Computed values

CsP7 (space group Pbcm) / r2SCAN+rVV10 / bulk over shear modulus: 1.62 / longitudinal sound speed: 3.49 km/s / transverse sound speed: 2.03 km/s / mean sound speed: 2.25 km/s / Debye temperature: 226 K / minimum lattice thermal conductivity: 0.48 W/(m K)
β-Sr2VO4 / r2SCAN+U / bulk over shear modulus: 1.91 / longitudinal sound speed: 5.30 km/s / transverse sound speed: 2.94 km/s / mean sound speed: 3.28 km/s / Debye temperature: 398 K / minimum lattice thermal conductivity: 1.0 W/(m K)
Y2ScHfAs4 (space group P2/m) / r2SCAN (remark: metallic, and in good metals electrons carry most of the heat) / bulk over shear modulus: 1.47 / longitudinal sound speed: 5.30 km/s / transverse sound speed: 3.17 km/s / mean sound speed: 3.51 km/s / Debye temperature: 372 K / minimum lattice thermal conductivity: 0.82 W/(m K)
Y3Rh2Ga9 (space group Immm) / r2SCAN (remark: metallic, and in good metals electrons carry most of the heat) / bulk over shear modulus: 1.61 / longitudinal sound speed: 5.16 km/s / transverse sound speed: 3.01 km/s / mean sound speed: 3.34 km/s / Debye temperature: 382 K / minimum lattice thermal conductivity: 0.92 W/(m K)
Hf5Rh3 (space group P4/mmm) / r2SCAN (remark: metallic, and in good metals electrons carry most of the heat) / bulk over shear modulus: 2.83 / longitudinal sound speed: 4.21 km/s / transverse sound speed: 2.06 km/s / mean sound speed: 2.32 km/s / Debye temperature: 262 K / minimum lattice thermal conductivity: 0.67 W/(m K)
CaMgZn11 (space group C2/m) / r2SCAN (remark: metallic, and in good metals electrons carry most of the heat) / bulk over shear modulus: 1.82 / longitudinal sound speed: 4.49 km/s / transverse sound speed: 2.53 km/s / mean sound speed: 2.82 km/s / Debye temperature: 333 K / minimum lattice thermal conductivity: 0.84 W/(m K)
Ti3TaSn2 (space group Cmmm) / r2SCAN (remark: metallic, and in good metals electrons carry most of the heat) / bulk over shear modulus: 2.30 / longitudinal sound speed: 4.91 km/s / transverse sound speed: 2.58 km/s / mean sound speed: 2.88 km/s / Debye temperature: 326 K / minimum lattice thermal conductivity: 0.81 W/(m K)
Sc4InAlN2 (space group P-6m2) / r2SCAN (remark: metallic, and in good metals electrons carry most of the heat) / bulk over shear modulus: 1.40 / longitudinal sound speed: 7.05 km/s / transverse sound speed: 4.27 km/s / mean sound speed: 4.71 km/s / Debye temperature: 550 K / minimum lattice thermal conductivity: 1.3 W/(m K)
β-erbium dihydride / r2SCAN (remark: metallic, and in good metals electrons carry most of the heat) / bulk over shear modulus: 1.48 / longitudinal sound speed: 4.57 km/s / transverse sound speed: 2.73 km/s / mean sound speed: 3.02 km/s / Debye temperature: 403 K / minimum lattice thermal conductivity: 1.1 W/(m K); vs experiment: Debye temperature 381 K
Ca2Ag5F12 (space group P-1) / r2SCAN / bulk over shear modulus: 3.17 / longitudinal sound speed: 3.30 km/s / transverse sound speed: 1.56 km/s / mean sound speed: 1.75 km/s / Debye temperature: 215 K / minimum lattice thermal conductivity: 0.61 W/(m K)
CaMg6NiO8 (space group P4/mmm) / r2SCAN+U / bulk over shear modulus: 1.36 / longitudinal sound speed: 9.00 km/s / transverse sound speed: 5.49 km/s / mean sound speed: 6.06 km/s / Debye temperature: 839 K / minimum lattice thermal conductivity: 2.4 W/(m K)
Nb4ZnC2As (space group P-6m2) / r2SCAN (remark: metallic, and in good metals electrons carry most of the heat) / bulk over shear modulus: 1.58 / longitudinal sound speed: 6.59 km/s / transverse sound speed: 3.86 km/s / mean sound speed: 4.28 km/s / Debye temperature: 523 K / minimum lattice thermal conductivity: 1.3 W/(m K)
simple cubic polonium / r2SCAN+rVV10 (remark: metallic, and in good metals electrons carry most of the heat) / bulk over shear modulus: 5.88 / longitudinal sound speed: 2.61 km/s / transverse sound speed: 0.97 km/s / mean sound speed: 1.10 km/s / Debye temperature: 99 K / minimum lattice thermal conductivity: 0.23 W/(m K)
Ca3LaSn12 (space group P4/mmm) / r2SCAN (remark: metallic, and in good metals electrons carry most of the heat) / bulk over shear modulus: 1.90 / longitudinal sound speed: 3.68 km/s / transverse sound speed: 2.05 km/s / mean sound speed: 2.28 km/s / Debye temperature: 227 K / minimum lattice thermal conductivity: 0.48 W/(m K)
Ni2PdAs (space group Cmcm) / r2SCAN (remark: metallic, and in good metals electrons carry most of the heat) / bulk over shear modulus: 3.89 / longitudinal sound speed: 4.99 km/s / transverse sound speed: 2.19 km/s / mean sound speed: 2.47 km/s / Debye temperature: 313 K / minimum lattice thermal conductivity: 0.95 W/(m K)
C7H10N2O2 (space group P-1) / r2SCAN+rVV10 / bulk over shear modulus: 1.89 / longitudinal sound speed: 4.10 km/s / transverse sound speed: 2.28 km/s / mean sound speed: 2.54 km/s / Debye temperature: 374 K / minimum lattice thermal conductivity: 1.2 W/(m K)
Sr8P5Te (space group I-4) / r2SCAN+rVV10 (remark: metallic, and in good metals electrons carry most of the heat) / bulk over shear modulus: 1.72 / longitudinal sound speed: 4.36 km/s / transverse sound speed: 2.49 km/s / mean sound speed: 2.77 km/s / Debye temperature: 268 K / minimum lattice thermal conductivity: 0.55 W/(m K)
La3Al2Si4 (space group C2/m) / r2SCAN (remark: metallic, and in good metals electrons carry most of the heat) / bulk over shear modulus: 1.65 / longitudinal sound speed: 5.54 km/s / transverse sound speed: 3.21 km/s / mean sound speed: 3.56 km/s / Debye temperature: 375 K / minimum lattice thermal conductivity: 0.83 W/(m K)
BaVF5 (space group P212121) / r2SCAN+U / bulk over shear modulus: 1.75 / longitudinal sound speed: 3.89 km/s / transverse sound speed: 2.22 km/s / mean sound speed: 2.46 km/s / Debye temperature: 302 K / minimum lattice thermal conductivity: 0.78 W/(m K)
ordered Ti3Ga0.25Al0.75 (space group Pmmm) / r2SCAN (remark: metallic, and in good metals electrons carry most of the heat) / bulk over shear modulus: 1.87 / longitudinal sound speed: 6.53 km/s / transverse sound speed: 3.64 km/s / mean sound speed: 4.06 km/s / Debye temperature: 473 K / minimum lattice thermal conductivity: 1.2 W/(m K)
ordered ZrAs0.75P0.25 (space group P-3m1) / r2SCAN (remark: metallic, and in good metals electrons carry most of the heat) / bulk over shear modulus: 1.71 / longitudinal sound speed: 6.00 km/s / transverse sound speed: 3.44 km/s / mean sound speed: 3.82 km/s / Debye temperature: 419 K / minimum lattice thermal conductivity: 0.97 W/(m K)
La2Ir3Ge5 (space group Ibam) / r2SCAN (remark: metallic, and in good metals electrons carry most of the heat) / bulk over shear modulus: 2.16 / longitudinal sound speed: 4.62 km/s / transverse sound speed: 2.47 km/s / mean sound speed: 2.76 km/s / Debye temperature: 308 K / minimum lattice thermal conductivity: 0.75 W/(m K)
Y6Zn5Ga (space group Cmmm) / r2SCAN (remark: metallic, and in good metals electrons carry most of the heat) / bulk over shear modulus: 1.66 / longitudinal sound speed: 4.61 km/s / transverse sound speed: 2.66 km/s / mean sound speed: 2.96 km/s / Debye temperature: 311 K / minimum lattice thermal conductivity: 0.69 W/(m K)
Y2PtGeSi (space group C2/m) / r2SCAN (remark: metallic, and in good metals electrons carry most of the heat) / bulk over shear modulus: 1.79 / longitudinal sound speed: 4.83 km/s / transverse sound speed: 2.73 km/s / mean sound speed: 3.04 km/s / Debye temperature: 331 K / minimum lattice thermal conductivity: 0.77 W/(m K)